First-principles data

Within r²SCAN, Pd(Cu) (site 2 of 2) in Ba1 Cu1 (space group P63/mmc) (6.25% Pd doping) (remark: doubtful: the average over energy may be far from the value at the Fermi level itself, and can even change the other way) is found to have an electronic density of states near the Fermi level (within about 0.4 eV) of 0.764 states/eV per atom.